DFT results

formula, symmetry, system, theory, remark, result
PtTeSe4, -, "Pt_Se^{×} (next to 2 Pt and 1 Te) in a sheet, 36-atom cell", PBEsol, doubtful, valence band maximum below the vacuum level 5.01 eV
monoclinic Ga2AsSb, P21, -, r2SCAN, -, closest atom–atom distance 2.602 Å
Mg2LaSnGe, I4mm, "(100) surface, 6.6 Å film", PBEsol, -, mean nearest-neighbour distance 2.821 Å; z_max − z_min of the slab's atomic positions 4.819 Å; closest atom–atom distance 2.640 Å
In6AsSb5, P4mm, "neutral As-on-Sb antisite (site 2 of 5), 24-atom cell", PBEsol, -, average outward breathing displacement of the defect's nearest neighbours -0.062 Å; maximum host-atom displacement 0.233 Å
tetragonal Li8N2Te, I41md, "Bi_Te, 1 in 4", vdW-DF-cx, "doubtful: the moment doesn't fit the electron count, so bands are partly filled on this k-mesh", theoretical maximum gap around the Fermi energy 2.364 eV; theoretical highest occupied to lowest unoccupied eigenvalue gap 0.000 eV
rhombohedral Pd3IrAs8(0001) slab, R-3, 6.9 Å film, PET-MAD-S 1.6 (machine-learned potential), "doubtful: the cells may differ in a second way, such as a distortion that only some of them made, so their differences needn't come from the stated change", surface energy γ 1.40 J/m^2
hexagonal RuMoNbC, P-6m2, "Zr_Nb, 1 in 8", PET-MAD-S 1.6 (machine-learned potential), -, substitution energy E_sub -0.21 eV
Li2Ga2SeTe3, C2, -, PBEsol, -, "harmonic average of the effective mass of holes over crystal directions 0.343 m_0; GH 13.34 GPa; Hill-averaged Young's modulus 35.13 GPa; highest zone-center phonon frequency of the computed cell 349.7 cm⁻¹; VRH Poisson's ratio 0.317; speed of sound (longitudinal, polycrystalline) 3.292 km s⁻¹"
orthorhombic Mo4WGe10(010) slab, Fmmm, 8.2 Å film, PBEsol, -, work function φ 4.43 eV
wolframite-type gallium tantalate, -, "Al_Ta, 1 in 4", r²SCAN+rVV10, -, total spin magnetic moment of the cell 2 μB; maximum site-projected spin moment 0.697 μB
tetragonal Al2PtHf2, P4/mbm, -, MVS, -, DOS near EF (about ±0.4 eV) 0.329 states/eV per atom
CrAl3, P63/mmc, "(0001) surface, 9.1 Å film", r2SCAN, doubtful, work function φ 4.36 eV
Zr5Ge3, Fmmm, "Ga substituting for Ge (9-fold site), 1 in 12", r2SCAN, -, substitution energy E_sub 0.65 eV
trigonal AlCo2Ge2, P-3m1, -, PET-OMat-S (machine-learned potential), -, formation energy from the elements -0.30 eV per atom
orthorhombic Al2AsSb(010) slab, Pmc21, 14.4 Å film, r²SCAN+D3(BJ), -, conduction band minimum below the vacuum level 3.99 eV
tetragonal AgAu2Nb, P4/mmm, -, LDA, doubtful: it includes the strain energy of another functional's geometry, formation energy from the elements -0.11 eV per atom